Calculated properties

With PBEsol+D3(BJ), we obtain for a free-standing 2D crystal of rhombohedral TeSe2 in R-3m, #166 (1-layer) an ionization energy of 5.63 eV. With PBEsol+U, we obtain for the (0001) face of hexagonal CmCl3 in P63/m, #176 (4.1 Å thick film) a maximum spin magnetic moment on a single atom of 6.694 μ_B.